Computed values

In experiments on V2O3 (R-3c), the ordered moment is 1.2 μB (for V). We ran DFT (r2SCAN) on corundum-type V2O3 in R-3c and found that its DOS near E_F (about ±0.2 eV) is 0.499 states/eV per atom, its spin polarization ratio near the Fermi energy is 100 % and its maximum local spin moment is 1.660 μB.
We ran DFT (LDA) on Cs2Ga2As2O in C2/m (remark: doubtful: it includes the strain energy of another functional's geometry) and found that its ΔH_f is -0.9 eV per atom.